A-type Y2O3 (space group P-3m1), temperature: 300
functional: DFT-HSE06
lattice thermal conductivity along the c axis at 300 K (BTE, HSE06): 5.03 W/m-K
experiment: Y2O3 (Ia-3): thermal conductivity 14 W/(m K) (293 K)

orthorhombic BiVO₄
functional: DD-r²SCANH with spin-orbit coupling
calculated energy band gap: 3.9 eV